DFT results

Task: estimate the PBE result for the (100) surface of FeB-type TiSi (space group Pnma) (12.9 Å film).
Answer: mean density of states in a window of roughly ±0.2 eV centred on EF 0.530 states/eV per atom

Q: What does optB86b-vdW give for a (100)-cut slab of NbAsP (~8 Å thick, indexed on the ordered crystal's axes, outermost As replaced by Sb)?
A: The mean density of states in a window of roughly ±0.2 eV centred on EF is 0.472 states/eV per atom.

Task: estimate the revPBE result for C40 NbSi2 (space group P6222).
Answer: mean density of states in a window of roughly ±0.2 eV centred on EF 0.390 states/eV per atom

Q: What does WC give for a (001)-cut slab of In (≈13 Å thick, In → Al substitution at the outermost In sites) (remark: doubtful)?
A: The mean density of states in a window of roughly ±0.2 eV centred on EF is 0.470 states/eV per atom.

Q: What does LDA give for a 2D sheet of PdTa2S4Se2 (space group C2/m, monoclinic) (layer number N = 1) (remark: doubtful: the average over energy may be far from the value at the Fermi level itself, and can even change the other way)?
A: The mean density of states in a window of roughly ±0.2 eV centred on EF is 0.143 states/eV per atom.

Task: estimate the LDA (VWN) result for the (110) surface of CuSe2 (space group Pnnm) (7.9 Å film).
Answer: mean density of states in a window of roughly ±0.2 eV centred on EF 0.533 states/eV per atom

Q: What does LDA give for a (1 1 0) slab of full-Heusler VCo2Sn (8.4 Å thin film)?
A: The mean density of states in a window of roughly ±0.2 eV centred on EF is 1.081 states/eV per atom, the spin polarisation of the electronic states near the Fermi level is -0.43 % and the maximum atom-resolved spin moment is 0.652 Bohr magnetons.

Task: estimate the r2SCAN result for the (10-10) surface of TaW2 (space group P-3m1) (15.8 Å film).
Answer: mean density of states in a window of roughly ±0.2 eV centred on EF 0.665 states/eV per atom

Task: estimate the LDA (VWN) result for a (0001) slab of hcp Fe (5.8 Å thin film) (remark: doubtful).
Answer: mean density of states in a window of roughly ±0.2 eV centred on EF 1.255 states/eV per atom

Task: estimate the PBEsol result for a (11-20) slab of RhCu (space group P-6m2, hexagonal) (8.0 Å thin film).
Answer: mean density of states in a window of roughly ±0.2 eV centred on EF 1.350 states/eV per atom and maximum atom-resolved spin moment 0.000 Bohr magnetons

Task: estimate the PBE result for the (111) surface of Co (space group Fm-3m) (12.2 Å film).
Answer: mean density of states in a window of roughly ±0.2 eV centred on EF 0.961 states/eV per atom, spin polarisation of the electronic states near the Fermi level -68.18 % and maximum atom-resolved spin moment 1.793 Bohr magnetons

Task: estimate the rev-vdW-DF2 result for Cu (space group Fm-3m).
Answer: mean density of states in a window of roughly ±0.2 eV centred on EF 0.290 states/eV per atom and avg. Fermi velocity vF 11.19 10⁵ m/s